Computed values

With r²SCAN, we obtain for Cd_V in divanadium nitride (P-31m, trigonal) (chemical potentials bounded by the elemental phases or spontaneous vacancy formation, competing compounds not considered) (remark: not checked against measurements) a solution energy (V-rich, Cd from bulk Cd) of 4.38 eV and a solution energy (N-rich, Cd from bulk Cd) of 2.74 eV.
Calculations on Zn_Al in Mo3Al (Pm-3n, cubic) (chemical potentials bounded by the elemental phases or spontaneous vacancy formation, competing compounds not considered) with RPBE on r2SCAN geometries (remark: not checked against measurements) yield a solution energy (Mo-rich, Zn from bulk Zn) of 0.06 eV and a solution energy (Al-rich, Zn from bulk Zn) of 0.98 eV.
Calculations on Sb on Al's site in PtAl2 (Fm-3m) (rich limits set by the pure elements or spontaneous vacancies, ignoring other compounds) with RPBE on r2SCAN geometries (remark: not checked against measurements) yield a solution energy (Pt-rich, Sb from bulk Sb) of -0.32 eV and a solution energy (Al-rich, Sb from bulk Sb) of 1.00 eV.
Calculations on interstitial Mo in amorphous TeO2 (total charge +6, E_F halfway between the band edges, sample mean over cells with the metal at each cell's lowest-energy site) with HSE06 on r2SCAN geometries (remark: not checked against measurements; a learned potential made the glass) yield a solution energy (against a free Mo atom) of -5.88 eV.
With optB86b-vdW on r2SCAN geometries, we obtain for Ca_Si in titanium disilicide (Cmcm, orthorhombic) (most stable of the symmetry-inequivalent sites, chemical-potential limits from the pure elements or the onset of spontaneous vacancies, other compounds neglected) (remark: not checked against measurements) a solution energy (Ti-rich, Ca from bulk Ca) of 1.55 eV and a solution energy (Si-rich, Ca from bulk Ca) of 2.39 eV.
Calculations on La_Hf in hafnium (P63/mmc, hexagonal) with optB86b-vdW on r2SCAN geometries (remark: not checked against measurements) yield a solution energy (against bulk La) of 1.02 eV.
With r2SCAN+rVV10 on rescaled r2SCAN geometries, we obtain for F_i in vanadium disilicide (P6222, hexagonal) (F incorporated from HF with loss of H2, at its preferred site coordinated to 1 Si and 2 V) (remark: not checked against measurements) a solution energy (without zero-point energy) of 4.15 eV and a solution energy (with zero-point energy from r2SCAN) of 4.12 eV.
Calculations on Mn on Zr's site in ZrB2 (P6/mmm) (rich limits set by the pure elements or spontaneous vacancies, ignoring other compounds) with optB86b-vdW on r2SCAN geometries (remark: not checked against measurements; may not be converged with the cell's size) yield a solution energy (Zr-rich, Mn from bulk Mn) of 3.52 eV and a solution energy (B-rich, Mn from bulk Mn) of 0.36 eV.